First-principles data

| Compound | Space group | Theory | Result |
|---|---|---|---|
| O5 Pb2 U1 | C2/c, monoclinic | HSE06+D3 | volume 16.1 Å³/atom |
| Nb1 O6 Ti3 | R3, rhombohedral | r2SCAN | largest atomic moment 0.51 μB; magnetisation 0.11 T; size of the spin polarisation at Fermi level 91 %; lead of parallel spins over the best other order 13 meV per magnetic atom |
| B1 C16 Ga15 V48 | Pmm2, orthorhombic | r2SCAN | magnetic moment 0.00 μB/atom |
| CsTi15AlSn4Bi4 | P-6m2 | r2SCAN+rVV10 | volume 22.2 Å³/atom |